[HSE06 ΔSCF] SiO₂ layer on the (001) surface of silicon, Si atom (bonded to 1 P at 2.29 Å and 3 Si at 2.33 to 2.36 Å; bonded to the added P; 2.5 Å into the Si from the interface) at a Si dangling bond (backed by two Si and one O) with P in place of the Si (charge 0; 1.1 Å into the Si from the interface) in a stack (remark: atoms' shifts narrowly missed their lab check; one small model of the interface; the frozen core made Si's shifts 12% too large in test molecules): Si 2p core-level shift relative to the same atom in the defect-free structure = 0.28 eV